First-principles data

PySCF (B3LYP, small basis) predicts that HF/trifluoroacetic acid at 250 °C and 10000 Pa (remark: the pressure is the additive's, beside 1,000 Pa of HF) has a helper's saddle energy on nitride of -0.44 eV, a helper's share of the nitride's rate of 0.87, a helper's saddle energy on oxide of 0.11 eV, a log10 of the nitride's etch rate in nm/min of -1.32 and a log10 of the selectivity for nitride of 2.67.